Simulation summary

We ran HSEsol on SbBi3 (Im-3m) and found that its computed band gap is 0.00 eV.